Q: What does r²SCAN+rVV10 give for Ac3SiSe2 (Immm, No. 71)?
A: The states at Fermi level with spin-orbit coupling is 0.31 per eV per atom.

Q: What does DFT (r2SCAN) give for Pd2Pt9In (P4/mmm, No. 123)?
A: The states at Fermi level with spin-orbit coupling is 1.30 per eV per atom.